Simulation summary

Crystal  Space group  System  Functional  Remark  Result
Hf0.5Zr0.5O2 in the polar orthorhombic Pca2_1 structure with La replacing 6.25% of the cations and O vacancies on 1.56% (compensating) and 1.56% (uncompensated) of the O sites  -  unstressed, one Hf15Zr15La2O62 special quasi-random structure, single-domain, long axis labelled 1, positive 3 along the polarization relative to the fluorite parent phase  r2SCAN meta-GGA  not checked against measurements  piezoelectric constant e33 -1.49 C/m²; piezoelectric constant e31 -1.82 C/m²; piezoelectric constant e32 -1.76 C/m²; piezoelectric constant e15 -0.34 C/m²; piezoelectric constant e24 0.58 C/m²
m-ZrO2 (-111) slab in vacuum (P21/c, 5 cation layers)  -  HCl uptake: 1 per 44 Å² per face  one-shot HSE06 on r2SCAN+rVV10 orbitals and geometries  this method missed its lab check; sensitive to the arrangement of H; the k-mesh can miss a band edge  ionisation energy (from the bulk band edge, mean of both faces) 8.08 eV
alpha-quartz SiO2  P3221  S on O's site  HSE06 hybrid DFT  the host's gap may be too narrow  transition level above valence band (+1/0) 1.55 eV; transition level below conduction band (+1/0) 6.28 eV
O3≡Si• dangling bond near the SiO2/Si0.75Ge0.25(110) interface, with the Si0.75Ge0.25 pseudomorphically strained to Si  -  4.3 Å into the amorphous SiO2 from interface 2, total charge 0, reaction: Si• + H2 → Si-H + H  RPBE  one path at one site in one model; the products have a lower arrangement; no saddle lies above both ends; the same calculation in HSE06 missed its lab check  reverse barrier 0.00 eV